{"compound": "first transition state in the aqueous cleavage of the In-O bond of In(OH)2(H2O)-OGa(OH)2(H2O) (a cluster model of an oxide of In, Ga, Zn or Sn, such as IGZO or ITO) by HCl", "system": "3 further explicit waters, etchant at 1 mol/L, its parts already together, a path on which the metal first binds the new group; at this point: In-Cl forms", "method": "B3LYP-D4/C-PCM", "In-O bond distance (bond to the leaving group) [angstrom]": 2.158, "imaginary frequency (absolute value) [1/cm]": 63, "forming In–Cl bond distance [angstrom]": 3.291, "∠(forming bond, bond to LG) [°]": 142}
{"compound": "second intermediate in the aqueous cleavage of the In-O bond of In(OH)2(H2O)-OGa(OH)2(H2O) (a cluster model of an oxide of In, Ga, Zn or Sn, such as IGZO or ITO) by H3PO4", "system": "3 further explicit waters, etchant at 1 mol/L, a path on which the metal first binds the new group; at this point: with the bond whole and a new group other than water on the metal", "method": "B3LYP-D4/C-PCM", "In-O bond distance (bond to the leaving group) [angstrom]": 2.171}
{"compound": "gas-phase reaction InCl3 + CH3OH → In(CH3O)Cl2 + HCl", "method": "ωB97X-D3(BJ)", "distance between the newly bonded In and O atoms in the first product [angstrom]": 1.95, "Mayer bond order of the new In-O bond in the first product": 1.00, "In Hirshfeld charge (first product) [e]": 0.72, "H-Cl distance (new bond, second product) [angstrom]": 1.28, "Mayer's bond order for the new hydrogen-chlorine bond in the second-listed product": 0.99}
{"compound": "gaseous In(OH)3", "method": "PBE0-D3(BJ)", "In-O bond length (central atom to ligand) [angstrom]": 1.974, "IAO charge on the central In [e]": 1.42, "Bader charge of the central In atom [e]": 1.84}
{"compound": "first intermediate in the aqueous cleavage of the In-O bond of In(OH)2(H2O)-OZn(OH)(H2O)2 (a cluster model of an oxide of In, Ga, Zn or Sn, such as IGZO or ITO) by HF", "system": "3 further explicit waters, etchant at 1 mol/L, a path on which the metal first binds the new group; at this point: with the bond whole and a new group other than water on the metal", "method": "B3LYP-D4/C-PCM", "In-O bond distance (bond to the leaving group) [angstrom]": 2.171, "In–F bond distance (new bond) [angstrom]": 2.068, "∠(new ligand–central atom–leaving group) [°]": 170}
{"compound": "the first transition state in the aqueous cleavage of the In-O bond of In(OH)2(H2O)-OIn(OH)2(H2O) (a cluster model of In2O3) by two HF", "system": "3 further explicit waters, etchant at 1 mol/L, its parts already together, a path on which the metal first binds the new group; at this point: In-F forms and H transfer", "method": "B3LYP-D4/C-PCM", "In-O bond distance (bond to the leaving group) [angstrom]": 2.149, "imaginary frequency (absolute value) [1/cm]": 183, "forming In–F bond distance [angstrom]": 2.843, "∠(forming bond, bond to LG) [°]": 94}
{"compound": "intermediate (INT) along the aqueous-phase pathway for In–O bond breaking by F⁻ in the In(OH)2(H2O)-OIn(OH)2(H2O) cluster model of In2O3", "system": "3 further explicit waters, etchant at 1 mol/L, a path on which the metal first binds the new group; at this point: with the bond whole and a new group other than water on the metal", "method": "B3LYP-D4/C-PCM", "In-O bond distance (bond to the leaving group) [angstrom]": 2.148, "In–F bond distance (new bond) [angstrom]": 2.131, "∠(new ligand–central atom–leaving group) [°]": 88}